Simulation summary

| formula | space group | theory | a [angstrom] | lattice parameter b [angstrom] | cell length c [angstrom] |
|---|---|---|---|---|---|
| orthorhombic Ga9Ni3Dy2 | Cmcm | DFT (PBE) | 12.85 | 7.450 | 9.461 |